DFT results

orthorhombic MoZr3O8 [C222]
functional: DFT-PBEsol
density of states within about 0.4 eV of the Fermi level: 0.292 states/eV per atom
spin polarisation near the Fermi level: 91.64 %
largest spin moment on one atom: 1.562 μB

FePd4Pt4 [C2/m]
functional: DFT-PBEsol
density of states within about 0.4 eV of the Fermi level: 1.206 states/eV per atom
spin polarisation near the Fermi level: -4.69 %
largest spin moment on one atom: 3.277 μB

trigonal TiTa5Al2C4 [P-3m1], neutral missing Al atom (VAl), supercell size: 48 atoms
functional: r²SCAN+SOC
density of states within about 0.4 eV of the Fermi level: 0.312 states/eV per atom

cubic TiVFeCo [F-43m]
functional: DFT (LDA)
density of states within about 0.4 eV of the Fermi level: 1.317 states/eV per atom
spin polarisation near the Fermi level: 24.39 %
largest spin moment on one atom: 0.909 μB

tetragonal ZnAl [P4/nmm], neutral O interstitial (O_{i}), supercell size: 32 atoms
functional: r²SCAN+rVV10
remark: doubtful
density of states within about 0.4 eV of the Fermi level: 0.305 states/eV per atom

NbVF6 [Fm-3m]
functional: r²SCAN-L
remark: not the ground state
density of states within about 0.4 eV of the Fermi level: 0.741 states/eV per atom
spin polarisation near the Fermi level: -35.00 %
largest spin moment on one atom: 2.533 μB

monoclinic Pd4CuIn [C2/m], neutral missing Pd atom (VPd) (next to 3 Cu, 2 In and 7 Pd), supercell size: 36 atoms
functional: DFT-r2SCAN
density of states within about 0.4 eV of the Fermi level: 0.471 states/eV per atom

tetragonal CoPt3Ni2Si6 [P4mm], Ni-site Li (LiNi) (site 1 of 2), substituted fraction x = 1/8
functional: DFT-PBEsol
density of states within about 0.4 eV of the Fermi level: 0.327 states/eV per atom